| formula | space group | system | functional | E$_{surf}$ [J/m²] |
|---|---|---|---|---|
| K2CuVTe4 | Fddd | (013) surface | r²SCAN+rVV10 | 0.25 |